Simulation summary

- SnGa₃Ni₂Sc₆ [I4mm]: hybrid DFT (HSE06) formation energy -0.59 eV/atom
- MoW₄Nb₃ [P4/mmm]: PET-OMat-S (machine-learned potential) C44 64.67 GPa, ν_VRH 0.351, speed of sound (longitudinal, polycrystalline) 5.016 km s⁻¹, speed of sound (shear waves, polycrystal) 2.400 km s⁻¹, Debye temperature from elastic constants 313.6 K
- Ga₂FeCe [Cmcm]: hybrid DFT (HSE06) (remark: doubtful: it relaxed to a cell whose proportions differ from the given one's by over 8%) theoretical band-gap energy 0.00 eV
- CsNa2Mn2F7 [I4/mmm]: PBE+U maximum local spin moment 4.650 μB
- Al₃Ga₄As₇ [C2], C2 ordering, 62% unlike pairs: DFT-PBEsol (remark: without LO-TO splitting) highest-frequency Γ mode without LO–TO splitting 355 cm-1
- Al₄Fe₃Ru [P4/mmm]: PET-OMat-S (machine-learned potential) formation energy -0.40 eV/atom
- Sn3Zn3SeTe5 [P2/m]: PET-OMAD-S (machine-learned potential) formation energy -0.24 eV/atom
- CrRh2Sn [I4/mmm]: rSCAN net magnetic moment μ 0.00 μ_B/atom